Relaxed structures from a DFT study of the reaction HCHO* → HCO* + H* on Mo(110) precovered with 1.7 PhEt per nm²

They can include metastable forms and reference structures, such as a clean host or a free molecule. Learned potentials proposed many of the starting structures, and made any amorphous part.

A slab (C24H30Mo100), relaxed in rev-vdW-DF2 with the first 50 atoms held:
154
Lattice="13.6343 0 0 -4.5448 12.8545 0 0 0 25" pbc="T T F"
Mo 0 0 6
Mo 2.727 0 6
Mo 5.454 0 6
Mo 8.181 0 6
Mo 10.907 0 6
Mo -0.909 2.571 6
Mo 1.818 2.571 6
Mo 4.545 2.571 6
Mo 7.272 2.571 6
Mo 9.998 2.571 6
Mo -1.818 5.142 6
Mo 0.909 5.142 6
Mo 3.636 5.142 6
Mo 6.363 5.142 6
Mo 9.089 5.142 6
Mo -2.727 7.713 6
Mo 0 7.713 6
Mo 2.727 7.713 6
Mo 5.454 7.713 6
Mo 8.181 7.713 6
Mo -3.636 10.284 6
Mo -0.909 10.284 6
Mo 1.818 10.284 6
Mo 4.545 10.284 6
Mo 7.272 10.284 6
Mo 0.909 1.286 8.226
Mo 3.636 1.286 8.226
Mo 6.363 1.286 8.226
Mo 9.089 1.286 8.226
Mo 11.816 1.286 8.226
Mo 0 3.856 8.226
Mo 2.727 3.856 8.226
Mo 5.454 3.856 8.226
Mo 8.181 3.856 8.226
Mo 10.907 3.856 8.226
Mo -0.909 6.427 8.226
Mo 1.818 6.427 8.226
Mo 4.545 6.427 8.226
Mo 7.272 6.427 8.226
Mo 9.999 6.427 8.226
Mo -1.818 8.998 8.226
Mo 0.909 8.998 8.226
Mo 3.636 8.998 8.226
Mo 6.363 8.998 8.226
Mo 9.089 8.998 8.226
Mo -2.727 11.569 8.226
Mo 0 11.569 8.226
Mo 2.727 11.569 8.226
Mo 5.454 11.569 8.226
Mo 8.181 11.569 8.226
Mo -0.894 2.574 10.449
Mo 4.549 2.565 10.432
Mo 6.374 5.143 10.438
Mo 11.814 5.128 10.448
Mo 0.006 7.708 10.444
Mo 8.195 7.713 10.438
Mo 1.83 10.292 10.45
Mo 4.547 10.263 10.449
Mo 6.368 12.846 10.435
Mo -0.005 0.014 10.462
Mo 1.826 2.563 10.464
Mo 7.253 2.578 10.453
Mo 9.996 2.574 10.479
Mo 0.893 5.139 10.459
Mo 3.632 5.145 10.475
Mo 9.087 5.153 10.462
Mo -2.712 7.698 10.472
Mo 2.718 7.731 10.452
Mo 5.473 7.708 10.469
Mo -0.901 10.273 10.461
Mo 7.258 10.281 10.462
Mo 9.979 10.294 10.455
Mo -1.811 12.848 10.45
Mo 3.647 12.843 10.462
Mo 0.918 12.853 10.459
Mo 0.936 1.257 12.594
Mo 3.647 1.276 12.582
Mo 6.374 1.268 12.592
Mo 9.064 1.298 12.582
Mo 0.018 3.843 12.58
Mo 2.735 3.82 12.576
Mo 10.93 3.863 12.571
Mo 4.519 6.439 12.575
Mo 10.014 6.416 12.588
Mo -1.858 9.044 12.605
Mo 3.65 8.993 12.581
Mo 6.393 8.986 12.586
Mo 9.104 8.978 12.574
Mo -2.681 11.562 12.595
Mo 0.002 11.58 12.59
Mo 2.72 11.568 12.58
Mo 11.834 1.26 12.685
Mo 5.468 3.849 12.687
Mo -0.892 6.44 12.7
Mo 1.851 6.396 12.748
Mo 7.28 6.403 12.692
Mo 0.912 8.988 12.682
Mo 8.219 11.538 12.74
Mo 5.471 11.56 12.68
Mo 8.216 3.835 12.757
C 10.262 0.525 14.577
C 5.587 5.537 14.588
C -0.657 8.228 14.584
C 12.7 0.286 14.849
H 9.375 1.153 14.834
C 6.622 3.316 14.838
C 0.338 5.985 14.831
H 4.697 6.162 14.837
H -1.539 8.865 14.843
C 11.557 1.165 14.862
C 7.942 3.923 14.948
C 5.414 4.103 14.866
C 8.036 5.369 14.923
C 6.868 6.19 14.874
C 1.668 6.573 14.931
C -0.861 6.795 14.867
C 1.786 8.02 14.875
C 0.63 8.859 14.871
C 6.69 11.123 14.888
C 8.022 11.696 14.934
C 5.527 11.953 14.864
H 0.023 0.707 15.186
H 6.539 2.27 15.166
H 10.911 3.189 15.2
H 3.28 4.011 15.187
H 0.249 4.951 15.193
H 2.74 8.453 15.204
H 6.582 10.087 15.232
H 8.964 5.812 15.29
H 6.883 7.175 15.344
H 0.669 9.856 15.314
H 4.601 11.611 15.332
H 2.447 6.008 15.447
H 8.827 11.122 15.398
H 8.73 3.364 15.458
H 10.739 6.984 15.482
H 4.146 2.518 15.551
H -1.019 2.885 15.565
C 4.214 3.616 15.646
H 11.387 5.335 15.618
C 11.604 2.45 15.658
C -2.002 6.399 15.777
C 11.242 2.257 17.137
C 4.266 4.019 17.126
H 10.226 1.847 17.247
H 4.301 5.114 17.239
C -1.686 6.65 17.258
H -1.454 7.71 17.437
H 11.94 1.555 17.619
H 5.162 3.603 17.61
H -0.816 6.056 17.579
H 11.285 3.213 17.681
H 3.381 3.649 17.666
H 11.094 6.375 17.896
